As measured, TiSi2 (Fddd) has a work function of 3.95 eV.
Q: What does PBE give for a (001) slab of C54 TiSi2 (4.3 Å film)?
A: The work function is 4.0 eV.

Q: What does PBE give for a (101) slab of Nb2WMo2 (I4/mmm) (6.3 Å film)?
A: The work function is 3.6 eV.